First-principles data

HSE06 run on A-La2O3, La-site Ti, charge +2, spin 1/2, about Cs symmetry, nucleus: La with 7 O at 2.33 to 2.76 Å, 2.76 Å from the atom with the most spin, mean of 2 alike (remark: the isotropic part lacks core polarization) finished: smallest-magnitude principal value of the HFC tensor A(¹³⁹La) = -10.3 MHz, lanthanum-139 principal hyperfine constant A2 (second largest in magnitude) = -12.2 MHz, largest-magnitude principal value of the HFC tensor A(¹³⁹La) = -14.7 MHz